Computed values

We ran PBEsol on a (10-10) slab of Mn2TiO6 (P-31m) (4.1 Å film) (remark: not the ground state; doubtful) and found that its work function is 5.56 eV.

We ran HSE06 on the (101) surface of TaAl (I41/amd) (10.7 Å film) and found that its work function is 4.30 eV.

When a (110) slab of Ru5V4Sc (P4/mmm) (4.2 Å film) is calculated with PBEsol, the work function is 4.47 eV.

We ran optB88-vdW on a (100) slab of Co3Mo (Pmmn) (4.0 Å film) and found that its work function is 4.88 eV.